Cd2ZnTe3 in Cc, Sb on Te's site; r²SCAN+rVV10, against HSE06's band edges; defect's acceptor level, above the valence-band top: 0.47 eV; defect's deepest level, from the nearer band edge: 0.47 eV